Within DFT-r2SCAN, a regular Si-O bond near the interface of SiO2-covered polar 4H-SiC faces (model 4) (1.4 Å into the amorphous SiO2 from interface 1, the Si face, (0001), of 4H-SiC against SiO2, total charge 0, reaction: Si-O + H2 → Si-H + H-O) (remark: one path at one site in one model; not checked against measurements) is found to have an initial-state energy on the reaction path, measured from the bare neutral site and isolated H2 of -0.01 eV, an apparent activation energy relative to the separated neutral site and gas-phase H2 of 2.31 eV and a relative energy of the final state (zero: separated neutral site and H2 gas molecule) of 1.42 eV. Within DFT-r2SCAN, near-interface oxygen vacancy in a-Hf0.5Zr0.5O2/a-SiO2 (1.2 Å into the amorphous Hf0.5Zr0.5O2 from interface 1, total charge 0, reaction: the O vacancy + H2 → 2 H on its cations) (remark: one path at one site in one model; the H2 is bound to the site; the start differs between HSE06 and r2SCAN; not checked against measurements) is found to have an initial-state energy on the reaction path, measured from the bare neutral site and isolated H2 of 0.49 eV. Within DFT-HSE06, a regular Si-Si bond near the interface of SiO2 on relaxed Si0.5Ge0.5(001) (0.7 Å into the Si0.5Ge0.5 from interface 2, total charge 0, reaction: Si-Si + H2 → Si-H + H-Si) (remark: one path at one site in one model; not checked against measurements) is found to have an initial-state energy on the reaction path, measured from the bare neutral site and isolated H2 of 0.33 eV, an apparent activation energy relative to the separated neutral site and gas-phase H2 of 2.39 eV and a relative energy of the final state (zero: separated neutral site and H2 gas molecule) of 1.25 eV. Within DFT-r2SCAN, a regular Si–N bond in the interfacial region of Si3N4 on Si(001) (1.8 Å into the amorphous Si3N4 from interface 1, total charge 0, reaction: among the atoms of Si-N + H2, a step that breaks H-H and forms Si-H, Si-H and N-H) (remark: one path at one site in one model; not checked against measurements) is found to have an initial-state energy on the reaction path, measured from the bare neutral site and isolated H2 of 0.19 eV and a relative energy of the final state (zero: separated neutral site and H2 gas molecule) of 1.29 eV. Within RPBE, an O vacancy close to the SiO2/GaN interface for the two polar orientations of GaN (6.1 Å into the amorphous SiO2 from interface 1, the Ga face, (0001), of GaN against SiO2, total charge 0, reaction: Si-Si + H2 → Si-H + H-Si) (remark: one path at one site in one model; may include a change elsewhere in the stack; not checked against measurements) is found to have an initial-state energy on the reaction path, measured from the bare neutral site and isolated H2 of 0.35 eV, an apparent activation energy relative to the separated neutral site and gas-phase H2 of 2.50 eV and a relative energy of the final state (zero: separated neutral site and H2 gas molecule) of -1.33 eV. a vacant O site near the interface of orthorhombic-phase Hf0.5Zr0.5O2(100) on amorphous Al2O3 (1.3 Å into the amorphous Al2O3 from interface 1, total charge 0, reaction: the O vacancy + H2 → 2 H on its cations) was studied in DFT-HSE06 (remark: one path at one site in one model; the reactants have a lower arrangement; not checked against measurements), where its initial-state energy on the reaction path, measured from the bare neutral site and isolated H2 equals 1.52 eV. Within DFT-r2SCAN, a regular Al-O bond near the interface of amorphous Al2O3 on β-Ga2O3(-201) (1.1 Å into the amorphous Al2O3 from interface 2, total charge 0, reaction: Al-O + H2 → Al-H + H-O) (remark: one path at one site in one model; not checked against measurements) is found to have an initial-state energy on the reaction path, measured from the bare neutral site and isolated H2 of 0.36 eV, an apparent activation energy relative to the separated neutral site and gas-phase H2 of 1.55 eV and a relative energy of the final state (zero: separated neutral site and H2 gas molecule) of 1.52 eV. Within DFT-r2SCAN, vacant O site near the junction of HfSiO4 with the (001) surface of Si (0.9 Å into the amorphous HfSiO4 from interface 1, the upper (001) face of Si against HfSiO4, total charge 0, reaction: Si-Si + H2 → Si-H + H-Si) (remark: one path at one site in one model; not checked against measurements) is found to have an initial-state energy on the reaction path, measured from the bare neutral site and isolated H2 of 0.22 eV, an apparent activation energy relative to the separated neutral site and gas-phase H2 of 1.65 eV and a relative energy of the final state (zero: separated neutral site and H2 gas molecule) of -0.36 eV. a near-interface V_O at the cation-terminated In0.5Ga0.5As(001)/Al2O3 interface (1.0 Å into the amorphous Al2O3 from interface 1, the upper cation-terminated (001) face of In0.5Ga0.5As against Al2O3, total charge 0, reaction: the O vacancy + H2 → 2 H on its cations) was studied in RPBE (remark: one path at one site in one model; not checked against measurements), where its initial-state energy on the reaction path, measured from the bare neutral site and isolated H2 equals 0.90 eV, its apparent activation energy relative to the separated neutral site and gas-phase H2 equals 1.24 eV and its relative energy of the final state (zero: separated neutral site and H2 gas molecule) equals -0.20 eV. Within RPBE, near-interface oxygen vacancy in a-La2O3/a-SiO2 (5.9 Å into the amorphous SiO2 from interface 1, total charge 0, reaction: Si-Si + H2 → Si-H + H-Si) (remark: one path at one site in one model; not checked against measurements) is found to have an initial-state energy on the reaction path, measured from the bare neutral site and isolated H2 of 0.09 eV, an apparent activation energy relative to the separated neutral site and gas-phase H2 of 2.14 eV and a relative energy of the final state (zero: separated neutral site and H2 gas molecule) of -0.36 eV.